First-principles data

## IrPt, (001) film, about 8 Å thick, with Rh for the outermost Ir
DFT-PBEsol results
computed band-gap energy: 0.00 eV

## FrLiMgTe2(100) slab (I-4m2), film 13.9 angstroms in thickness
DFT-HSE06 results
electron affinity χ: 2.56 eV